Computed values

At the DFT-HSE06 level, vanadium (V, which isn't a vacancy) on Al's site in zinc-blende AlAs [F-43m] (remark: this method missed its lab check on levels) shows a full width at half maximum of the emission band at 300 K for hole capture at charge -1 of 0.26 eV.

At the HSE06 on r2SCAN geometries level, an O atom (bonded to 2 In and 1 Zn; 3.32 Å from the defect) at interstitial H (charge -1; as a hydroxyl; nearest metals Zn at 2.3 Å, Ga at 2.4 Å, Zn at 2.7 Å, In at 2.8 Å and Ga at 2.8 Å) in a-InGaZnO (In:Ga:Zn = 3:1:2) (remark: such values missed their lab check; a learned potential made the glass; it may ionize in a larger cell; metals trap two of the electrons, and in HSE06 such forms are almost never as stable as charge +1; includes a lasting rearrangement of the glass) shows a ¹⁷O NMR quadrupolar coupling parameter C_Q of 5.55 MHz.

According to ωB97X-D3(BJ), the transition state of the gas-phase reaction Ru(dmbd)(CO)2 + Si(OH)(NH2)3 → RuH(OSi(NH2)3)(dmbd)(CO)2 (singlet path; second reactant: a molecular model of a silanol on nitride; surface modeled: silicon nitride; dmbd: 2,3-dimethylbutadiene) has a r(H–O) for the bond being broken of 1.47 angstrom, a H-O Mayer bond order (breaking bond) of 0.20, a bond-forming Ru···H distance of 1.60 angstrom, a BO_Mayer(Ru–H) of the forming bond of 0.62, a bond-forming Ru···O distance of 2.15 angstrom and a BO_Mayer(Ru–O) of the forming bond of 0.45.

At the DFT-r2SCAN level, an interstitial ruthenium atom (Ruᵢ) in zinc(II) oxide (remark: this charge state isn't settled) shows a shortest Ru–O separation, defect charge +4 of 1.92 angstrom, a shortest Ru–O separation, defect charge +3 of 2.01 angstrom, a shortest Ru–O separation, defect charge +2 of 2.11 angstrom, a shortest Ru–O separation, defect charge +1 of 1.95 angstrom and a shortest Ru–O separation, defect charge 0 of 1.93 angstrom.

At the ωB97M-V//ωB97X-D3(BJ) level, gaseous RuH(CO)3 (name: tricarbonylhydridoruthenium) shows a ground-state 2S + 1 value of 2.

According to ωB97M-V//ωB97X-D3(BJ), the gas-phase dissociative ionization e⁻ + Nb(OH)2 → Nb(OH) + OH⁺ + 2 e⁻ (remark: not checked against measurements) has a thermochemical threshold at 0 K of 18.49 eV.

According to CCSD(T)//ωB97M-V, the gas-phase reaction GaH2(NEt2) → GaH2(NHEt) + C2H4 (remark: not checked against measurements) has a H_TS − H_reactants at 298 K, single step of 299.8 kJ/mol.

According to B2GP-PLYP-D3(BJ)//ωB97X-D3(BJ), gaseous W(CO)(N2) (name: carbonyl(dinitrogen)tungsten) (remark: not checked against measurements; a ground state's spin is unsure) has an IP_vert of 6.63 eV, an adiabatic ionization energy of 6.49 eV and an adiabatic EA of 1.99 eV.

At the DFT-HSE06 level, monoclinic (P21/c) HfO2 with Sn on 3.12% of the cation sites and uncompensated vacancies on 3.12% of the O sites (stress-free, one quasi-random Hf31SnO62 cell) (remark: not checked against measurements) shows a shortest cell edge in the pseudocubic setting of 5.125 angstrom, an intermediate edge length of the pseudocubic cell of 5.158 angstrom and a longest edge of the pseudocubic cell of 5.316 angstrom.

According to harmonic transition-state theory on RPBE//rev-vdW-DF2, cyclo[CH(O)CHCHCHCHCH]_ads → cyclo[CCHCH(O)CHCHCH]_ads + H_ads at the ruthenium (0001) surface has a log10(k_f/s⁻¹) at 200 °C of 5.0, a log10(k_f/s⁻¹) at 300 °C of 6.5, a log10(k_f/s⁻¹) at 400 °C of 7.5 and a log10 of the reverse rate coefficient in s⁻¹ per surface site at 300 °C, for unit coverages of the reacting species of 8.7.

According to rev-vdW-DF2//r2SCAN+rVV10, the reaction GaCH3(g) + H* → GaH(CH3)* (insertion in a surface bond) at a surface Al atom on H-passivated AlN(0001) (θ(H) = 3/4, in-plane cell area 1.00 nm²) (remark: not checked against measurements; the saddle may be that of another motion) has an activation barrier from the adsorbed state of 1.41 eV and an energy of the transition state above the separated reactants of -1.12 eV.

At the DFT-PBEsol level, the band of the bend of OH bonded to Hf (one mode per cell) at the reacting site before the step O-H* + SiMe2(NMe2)2 → O-SiMe2(NMe2)* + HNMe2 on hydroxylated monoclinic HfO₂(-111) with terminal and bridging OH densities of 2.3 and 2.3 nm⁻² respectively (computational cell 1.3 nm² in area) (remark: not checked against measurements; rough, from few k-points) shows a total in-plane IR intensity per cell (both components added) of 86 km/mol.

According to DFT-r2SCAN, H interstitial in a stack of amorphous Ta₂O₅ between two TiN(001) electrodes (5.7 Å off the electrode's outermost plane at interface 1, located in a-Ta₂O₅, 8.6×10¹³ per cm²) (remark: one site in one model; the oxide holds a little charge at the Fermi level) has a charge state of the defect when the electrode sets the Fermi level of -1 e.

According to DFT (LDA), the perovskite compound SrTiO₃ (I4cm phase, (001) film, biaxial strain of -1%, a ≤ b in pseudocubic notation) (remark: not checked against measurements; functionals disagree on how polar it is; the cell is polar, so this may be a frozen ferroelectric's response; omits the quantum motion that keeps real SrTiO3 non-polar) has an ionic polarization calculated from formal charges of 3.9 μC/cm².

At the ωB97M-V/SMD//B3LYP-D4 with 12 explicit outer waters level, the aqueous equilibrium [Cu(OH)3(H2O)2]⁻ ⇌ [Cu(OH)4]²⁻ + H2O + H⁺ (remark: this method missed its lab check; the method's mean absolute error on like measurements is 1.6 log units) shows a negative base-10 logarithm of the acid dissociation constant at 25 °C of 12.3 and a Δ_rG° at 25 °C of 70.3 kJ/mol.

According to DFT-r2SCAN, the carbon-hydrogen pair (C_O–Hᵢ) in monoclinic gallium(III) oxide (charge +3, at a 3-fold site of O, C1 but nearly Cs symmetry, atom: the defect's H, with 1 C as neighbours) has an ω_E (stiffest axis, all other atoms clamped) of 2953 cm-1, a ν̃_E (intermediate-stiffness axis, all other atoms fixed) of 1311 cm-1 and a lowest vibrational wavenumber from the single-atom partial Hessian (all other atoms frozen) of 1255 cm-1.